First-principles data

Crystal	Symmetry	Theory	Remark	Net moment [μB per atom]
TaIrSi	Pnma	DFT (r2SCAN)	-	0.00
Sc3InO6	Pcca	DFT (r2SCAN)	-	0.00
YSe2S	Cmcm	r²SCAN+rVV10	-	0.00
Sr7Y2O10	R-3m	r²SCAN+rVV10	-	0.00
CsBr3	P63/mmc	HSE06+D3	-	0.00
AgCd3	P63/mmc	DFT (r2SCAN)	-	0.00
Bi4Ti3O12	Pc	r²SCAN+U	-	0.00
ScZr2Nb12	I4/mmm	DFT (r2SCAN)	the magnetic order is undecided	0.09
Ti3ZnN	Pm-3m	DFT (r2SCAN)	-	0.00
L10 PtHg	-	DFT (PBEsol)	-	0.00
UOs2	Fd-3m	DFT (r2SCAN)	-	0.67
barium zinc fluoride	Cmc21	DFT (r2SCAN)	-	0.00
Hf3ZnN	Cmcm	DFT (r2SCAN)	-	0.00
ZnFe2S3	Cmc21	DFT (r2SCAN)	-	0.00
Ag3Cd3In	Ama2	DFT (PBEsol)	-	0.00
SnIrO4	Cmmm	DFT (r2SCAN)	-	0.00